First-principles data

(44-81) twin grain boundary in WC-structure TaN by DFT-r2SCAN (remark: not checked against measurements) => bulk cleavage energy on the grain boundary planes 6.81 J/m^2